First-principles data

We ran RPBE on a lone Ru adatom on the Cr-alloyed Co(0001) surface, with Cr in 25% of top-layer sites (remark: functionals disagree on its spin; the added element's arrangement is assumed) and found that its d(ad–Cr), shortest, most stable site is 2.13 Å, its height above the topmost atom of the clean surface at the most stable adsorption site is 1.59 Å, its Bader charge in the most favourable adsorption site is -0.26 e and its unsigned Hirshfeld spin moment of the adatom in its ground-state adsorption site is 0.93 μ_B.
When a single Rh adatom on the Rh_0.75Cr_0.25 surface alloy on Rh(111) (alloyed in the top layer only) is calculated with GGA-PBEsol (remark: the added element's arrangement is assumed), the d(ad–Cr), shortest, most stable site is 2.11 Å, the height above the topmost atom of the clean surface at the most stable adsorption site is 1.61 Å, the Bader charge in the most favourable adsorption site is -0.17 e and the unsigned Hirshfeld spin moment of the adatom in its ground-state adsorption site is 0.08 μ_B.